First-principles data

DFT (PBEsol) predicts that MgZnO2 (R-3m) has a lowest optical phonon at the zone centre (negative if imaginary) of 164.4 cm⁻¹, a mean electronic relative permittivity of 4.030, a long-wavelength refractive index (mean over directions) of 2.008 and a birefringence (extraordinary less ordinary index) of -0.018.

SevenNet-0 (machine-learned potential) predicts that AlNbRu4Co2 (Pmm2) (remark: doubtful: it relaxed to a cell whose proportions differ from the given one's by over 8%) has a lowest optical phonon at the zone centre (negative if imaginary) of 82.91 cm⁻¹.

PET-OMat-S (machine-learned potential) gives CoPt6Cu5 (Immm) a lowest optical phonon at the zone centre (negative if imaginary) of 72.48 cm⁻¹.

MACE-MPA-0 (machine-learned potential) predicts that Y5NiSe4 (I4/m) has a lowest optical phonon at the zone centre (negative if imaginary) of 71.51 cm⁻¹.

rVV10 gives Pb2CdO2I2 (C2/m) a lowest optical phonon at the zone centre (negative if imaginary) of 47.61 cm⁻¹.

DFT (PBEsol) predicts that Hg2InAlCl4 (Cm) has a lowest optical phonon at the zone centre (negative if imaginary) of 15.15 cm⁻¹.

PET-OMat-S (machine-learned potential) gives Pt3Cu5 (I-4m2) a lowest optical phonon at the zone centre (negative if imaginary) of 84.52 cm⁻¹.

DFT (PBEsol) predicts that VCuGa2 (P4/mmm) has a lowest optical phonon at the zone centre (negative if imaginary) of 150.3 cm⁻¹.

PET-OMat-S (machine-learned potential) predicts that MgHgS2 (Cm) has a lowest optical phonon at the zone centre (negative if imaginary) of 26.13 cm⁻¹.

PET-MAD-S 1.6 (machine-learned potential) predicts that TaW2Re4 (I4mm) has a lowest optical phonon at the zone centre (negative if imaginary) of 66.83 cm⁻¹.

DFT (PBEsol) gives RbInBiH (R3m) a lowest optical phonon at the zone centre (negative if imaginary) of 55.95 cm⁻¹.

r2SCAN meta-GGA gives MnAl4 (I4/m) (remark: doubtful) a lowest optical phonon at the zone centre (negative if imaginary) of 201.6 cm⁻¹.